We ran r2SCAN ΔSCF on r2SCAN+rVV10 geometries on a C atom (in C4H12N, which has no bond to the surface; bonded to 2 H, N and C; one of 2 alike) of reacted HNEt2 (turned into C4H12N (with H from the slab, with no bond to the surface)) on SiO$_2$(0001) (α-quartz, 9.7 geminal silanols/nm²) (areal coverage of 0.70 per square nanometer) (remark: not checked against measurements; other products may be lower) and found that its core-level C 1s binding-energy shift (relative to C bonded to 2 H, N and C in gaseous HNEt2) is 1.20 eV, its initial-state part of the C 1s shift (relative to C bonded to 2 H, N and C in gaseous HNEt2) is 1.87 eV and its final-state (screening) part of the C 1s shift (relative to C bonded to 2 H, N and C in gaseous HNEt2) is -0.67 eV.

When a surface O atom (bonded to H and Hf, and to Al of the adsorbate; donating an H bond to O; 0.2 Å below the adsorbate-free surface's top heavy atom) beside the adsorbed product of the step O-AlMe2* + H2O → O-AlMe(OH)* + CH4 (earlier: AlMe3 monomer binds at O-H and loses Me as CH4) on amorphous HfO$_2$ with 6.7 OH groups/nm² (areal coverage of 0.84 per square nanometer) is calculated with r2SCAN on r2SCAN+rVV10 geometries (remark: one small patch, and a learned potential made the glass; the product may have lower forms), the ground-state Bader charge of O is -1.46 e and the final-state partial charge on O from Bader analysis, including the charge of the core hole is -1.06 e.